Formula; Space group; Method; Density of electronic states g(E) within roughly 0.4 eV on either side of the Fermi level [states/eV per atom]
HfTi4N5; C2/m; PBEsol; 0.396